Calculated properties

1. amorphous SiOCN network in which 11% of the atoms are hydrogen (simulation cell Si$_{40}$O$_{40}$N$_{18}$C$_{10}$H$_{14}$), reaction Si-O + H2O → Si-OH + H-O of one molecule with one Si-O bond, at one 1.63 Å bond picked as typical, with the attacked Si bonded to 2 O, 1 N and 1 C, and the leaving O to 2 Si at an angle of 126° to the bond, in the product: r2SCAN+rVV10 (remark: the glass is a bond-switching model; the attacked bond doesn't fully break) Bader charge on Si at the site of attack 3.08 e, leaving O Bader charge -1.55 e, q$_{Bader}$(O of the molecule) -1.43 e, net Bader charge on the transferring H 0.70 e
2. surface reaction CHCCCCH_ads → CHCCC_ads + CH_ads over Mo(110): harmonic transition-state theory on RPBE//rev-vdW-DF2 log10 of the forward rate coefficient in s⁻¹ at 200 °C 8.1, log10 of the forward rate coefficient in s⁻¹ at 300 °C 9.0, log10 of the forward rate coefficient in s⁻¹ at 400 °C 9.7, log10 k$_b$ (s⁻¹ per site, unit coverages) at 300 °C 1.7
3. Cd$_3$Lu [Cmcm], at the r2SCAN equilibrium geometry, lattice constants ordered c < a < b: HSE06 + Boltzmann transport with a constant mean free path (remark: the same calculation in r2SCAN missed its lab check; the mean Hall coefficient's sign depends on the scattering that is assumed) ordinary Hall coefficient R$_0$ at 295 K in a weak field parallel to a (negative for electron-like carriers) -0.817 ×10⁻¹⁰ m³/C, weak-field ordinary Hall coefficient at 295 K with the magnetic field along the b axis 0.295 ×10⁻¹⁰ m³/C, normal Hall coefficient at 295 K in a weak magnetic field parallel to c (negative for n-type conduction) 0.119 ×10⁻¹⁰ m³/C, ordinary R$_H$ at 295 K (low-field limit, directional average, negative if electron-like) -0.134 ×10⁻¹⁰ m³/C
4. otherwise H-passivated Si(110) surface, reaction SiHCl(g) → SiHCl* (addition to dangling bonds; the Si atom bridges the two sites) at two bonded surface atoms (bare Si and bare Si), A = 1.25 nm² per surface cell: r2SCAN+rVV10 zero-point energy correction to the reaction energy from the separated reactants to the product 0.12 eV
5. monoclinic hafnium dioxide [P2$_1$/c], interstitial titanium (Ti$_{\mathrm{i}}$), charge +3, spin 1/2, about C1 symmetry, nucleus: Hf with 7 O at 2.02 to 2.28 Å, 3.44 Å from the atom with the most spin: HSE local spin population from Voronoi analysis 0.003 electrons, atomic d spin population ρ$_d$ (PAW sphere) 0.003 electrons
6. homoepitaxial Ag cluster of 3 atoms on Ag(111), most favorable adsorption geometry found, cluster unreacted with the surface: RPBE (remark: the same calculation in r2SCAN+rVV10 missed its lab check) cluster binding energy per atom vs. separated adatoms on the surface (positive = bound) 0.07 eV, binding energy of one atom to the rest of the adsorbed cluster, relative to an isolated adatom (positive if bound) 0.16 eV, formation energy per metal atom (reference: bulk metal) 0.40 eV, cluster binding energy per atom with respect to atoms in vacuum (> 0 if bound) 1.61 eV
7. C40 niobium disilicide [P6$_4$22]: r2SCAN+rVV10//rev-vdW-DF2 in VASP formation energy -0.6 eV atom⁻¹; vs lab value: formation enthalpy = -32.1 kcal/mol (298 K)
8. dissociation of SiH$_2$N(C(CH$_3$)(NCH$_3$))(CH$_3$)* into Me-amd* and SiH$_2$* on Si-terminated CoSi$_2$(111), Me-amd: N,N'-dimethylacetamidinate: r2SCAN+rVV10//rev-vdW-DF2 (remark: the same calculation in rev-vdW-DF2 missed its lab check) forward activation barrier from the adsorbed reactant 0.67 eV
9. bond scission in a free GaCl(NH$_2$)$_2$ molecule to form GaCl(NH$_2$) and NH$_2$: CCSD(T)//ωB97X-D3(BJ) (remark: not checked against measurements) D_0 3.84 eV
10. gas-phase dissociative ionization e⁻ + HiPr-fmd → CH3CHNCHNHCH(CH3)2 + CH3⁺ + 2 e⁻, parent molecule: N,N'-diisopropylformamidine: PBE0-D3(BJ)//ωB97X-D3(BJ) thermochemical threshold at 0 K 13.08 eV
11. reaction of Si(OH)$_3$–OSi(OH)F$_2$ (model compound for SiO$_2$) with HF and the H$_3$O⁺ ion that cleaves the Si–O linkage in water, extra explicit H2O: 3, etchant: 1 mol/L, preassociated, mechanism: associative: ωB97M-V/SMD//B3LYP-D4 (remark: this method missed its lab check) E$_{el}$(reactant complex) − E$_{el}$(separated reactants) -54.0 kJ/mol, electronic energy change from the isolated reactants to the first TS (silicon–fluorine bond formation and 2 hydrogen transfers) -23.4 kJ/mol, electronic energy of INT1 (adduct) relative to the isolated reactants -76.1 kJ/mol, relative electronic energy of TS2 (H transfer, separated reactants as zero) -58.0 kJ/mol, relative electronic energy of the second intermediate (adduct, separated reactants set to zero) -57.3 kJ/mol, relative electronic energy of TS3 (Si–O scission with H transfer, separated reactants = 0) -41.8 kJ/mol
12. gas-phase DEA pathway of GeCl(OH)$_2$ with GeCl(OH)⁻ as the ionic fragment and OH as the neutral fragment: B2GP-PLYP-D3(BJ)//ωB97X-D3(BJ) (remark: not checked against measurements) thermochemical threshold at 0 K 1.34 eV
13. TaC [Fm-3m], Cl trapped at a vacancy of Ta, Cl next to 5 Ta and 9 C, host C displaced off the lattice sites: r2SCAN+rVV10 on rescaled r2SCAN geometries (remark: not checked against measurements; the small cell strains the interstitial, raising its energy) E$_b$ of interstitial Cl to the vacancy (no ZPE, E$_b$ > 0 for attraction) 4.56 eV, vacancy trap binding energy for the chlorine interstitial (attraction positive, r2SCAN ZPVE included) 4.57 eV
14. Ca interstitial in a-SiO$_2$, +2 charge state, average over supercells: r²SCAN (remark: a learned potential made the glass) Ca Bader charge, initial configuration of migration 1.72 e, net magnetic moment (spin) before the hop 0 μB, Ca nearest-neighbor distance before migration 2.41 Å, strain energy of the amorphous host at the initial state of the hop 1.40 eV
15. the gas-phase dissociative electron attachment e⁻ + SF → S + F⁻: PBE0-D3(BJ)//ωB97X-D3(BJ) (remark: not checked against measurements) thermochemical threshold at 0 K 0.41 eV
16. gas-phase reaction Al(iPr-amd)Cl2 → Al(CH3)Cl2 + CH3CH(CH3)NC(CH3)NCHCH3, iPr-amd: N,N'-diisopropylacetamidinate: ωB97M(2)//PBE0-D3(BJ) (remark: the same calculation in ωB97M-V missed its lab check on main-group barriers; the saddle lies below the separated products; a bond opens before this saddle, over an unknown barrier) activation enthalpy at 298 K (one step) 258.2 kJ/mol
17. AlCl3 on GaN(10-10) with full OH coverage of the top Ga atoms and full H coverage of the top N atoms (one per atom), coverage 1.01 per nm², intact: r2SCAN+rVV10 (remark: at best metastable, as a reacted form is lower in r2SCAN+rVV10) Bader net charge on the adsorbed molecule or its fragments 0.01 e, E$_{vac}$(after adsorption) − E$_{vac}$(before adsorption) 1.07 eV
18. wurtzite Al0.75Sc0.25N with Ga on 16.7% of the cation sites, stress-free, one quasi-random Al28Sc12Ga8N48 cell: r²SCAN unit-cell parameter a 3.231 Å, lattice constant c 5.065 Å
19. isolated P⁰–Ar⁰ atom pair, lowest-energy electronic state found: scalar-relativistic r2SCAN HOMO level at 0.45 Å separation -7.13 eV, HOMO level at 0.5 Å separation -6.06 eV, HOMO level at 0.6 Å separation -3.94 eV, HOMO level at 0.7 Å separation -2.50 eV, HOMO level at 0.8 Å separation -3.58 eV, HOMO level at 0.9 Å separation -2.52 eV
20. Zr(NMe2)4 adsorbed on Ru(0001), with a quarter layer of O in hcp hollows (2×2), adsorbed as the whole molecule, 0.99 per square nanometre: r2SCAN+rVV10 shortest Zr_ads–Ru_surf bond distance 2.83 Å, shortest N_ads–Ru_surf bond distance 2.24 Å, shortest Zr_ads–O_surf bond distance 2.22 Å, largest Δd(Zr-N) on adsorption 0.364 Å, largest Δd(C-N) on adsorption 0.033 Å, largest Δd(C-H) on adsorption -0.016 Å
21. nickel monoaluminide [Pm-3m], freestanding [111]-oriented nanowire, 1.07 nm in diameter,, Al$_{19}$Ni$_{19}$ per period, 38 atoms in total: PBEsol on rescaled r2SCAN geometries density of states at the Fermi level 0.396 states/(eV atom)
22. indium(III) arsenide [F-43m], vacancy-type Frank partial dislocation, b = 1/3⟨111⟩, line direction ⟨110⟩, stacking fault on (111), lowest-energy core structure found, dislocation dipole array with core separation 16 Å: r²SCAN (remark: not checked against measurements) lowest Voronoi volume change per atom with respect to the bulk, In core -6.0 %, maximum Voronoi volumetric strain of an atom at the In core, relative to bulk 19.1 %
23. rutile-structured TiO$_2$, (110) film clamped to the lattice of WO2, space group Imma, the ideal rutile cell's axes a ≤ b: PBEsol on r2SCAN+rVV10 geometries (remark: not checked against measurements) average BEC of Ti along a 5.32 e, average Born effective charge of Ti along the b axis 5.32 e, mean Born effective charge Z*$_{cc}$ of Ti 7.28 e, average BEC of O along a -2.66 e, average Born effective charge of O along the b axis -2.66 e, mean Born effective charge Z*$_{cc}$ of O -3.64 e
24. OH-terminated a-InGaZnO$_4$, 6.9 OH/nm², etch step HCl(g) → Cl (held as an anion, near the surface but with no covalent bond to it) + H (on 1 O) (HCl splitting its H-Cl bond, starting over Ga and O), surface area of 1.16 nm² per cell: ωB97M-V//r2SCAN+rVV10 (remark: not checked against measurements; one patch of a glass that a learned potential made; the surface is metastable, as it has a lower form) energy change from the separated reactants to the product -1.09 eV
25. low quartz (silicon dioxide), silicon-site palladium (PdSi), using elemental reference phases for the atomic chemical potentials: HSE (remark: a hybrid suits this metal reservoir poorly; not checked against measurements) defect formation energy ΔH$_D$,q (q = -3, E$_F$ = E$_V$) 27.15 eV, defect formation energy ΔH$_D$,q (q = -4, E$_F$ = E$_V$) 34.71 eV
26. gas-phase dissociative ionization e⁻ + i-C3F7I → CF3CFICF2 + F⁺ + 2 e⁻, parent molecule: heptafluoro-2-iodopropane: B2GP-PLYP-D3(BJ)//ωB97X-D3(BJ) (remark: this method's mean absolute error is over its lab check's limit) thermochemical threshold at 0 K 22.41 eV
27. the gas-phase dissociation W(NtBu)2(NMe2)⁺ → W(NtBu)2⁺ + NMe2: ωB97M-V//ωB97X-D3(BJ) (remark: not checked against measurements) ΔE$_{diss}$(0 K) 3.99 eV
28. polar orthorhombic (Pca21) Hf0.5Zr0.5O2 with Ge on 3.12% of the cation sites, stress-free, one quasi-random Zr16Hf15GeO64 cell, single domain, axis 1 the long one and 3 along the polarization as counted from fluorite: LDA (remark: not checked against measurements) d33 -2.9 pm/V, d31 -1.8 pm/V, d32 -2.3 pm/V, d15 -2.3 pm/V, d24 9.1 pm/V, d$_{33}$,f of a substrate-clamped film along the c axis -4.30 pm/V
29. gas-phase DEA reaction RhCl(OH) + e⁻ → Rh(OH) + Cl⁻: B2GP-PLYP-D3(BJ)//ωB97X-D3(BJ) (remark: not checked against measurements) thermochemical threshold at 0 K -0.05 eV
30. Ru adatom on monolayer 1H-MoS$_2$ (free-standing, one S vacancy in the upper face) under 4% biaxial tension, saddle-point geometry for through-sheet diffusion: r2SCAN+rVV10 z coordinate relative to the sheet's mid-plane -1.58 Å, Bader charge on the Ru atom 0.13 e, Hirshfeld spin moment of Ru 0.57 μB, net spin moment 2 μB, minimum Ru–S distance 2.17 Å, minimum Ru–Mo distance 2.47 Å
31. gas-phase DEA reaction NbCl$_5$(OH$_2$) + e⁻ → NbCl$_4$(OH$_2$) + Cl⁻: B2GP-PLYP-D3(BJ)//ωB97X-D3(BJ) (remark: not checked against measurements) thermochemical threshold at 0 K -0.51 eV
32. barium-doped HfO$_2$, antipolar orthorhombic phase (Pbca), 3.12% of cation sites doped, 1.56% of oxygen sites vacant as compensation, ε$_{xx}$ = ε$_{yy}$ = -1% referred to the polar phase's (111) plane, this phase's own lowest-energy orientation, one SQS realization, Hf$_{31}$BaO$_{63}$: r2SCAN+rVV10 (remark: not checked against measurements) shortest axis of the pseudocubic unit cell 4.987 Å, middle pseudocubic lattice parameter 5.063 Å, longest edge of the pseudocubic cell 5.227 Å